## IrPt2Cu (Cmmm)
r²SCAN results
plasma frequency: 7.41 eV
vF,rms: 6.58 ×10⁵ m/s
interconnect figure of merit ρλ: 6.24 ×10⁻¹⁶ Ω m²
minimum plasma frequency: 6.83 eV
ωp,max: 8.25 eV
resistivity scaling figure of merit ρλ for the best axis: 5.29 ×10⁻¹⁶ Ω m²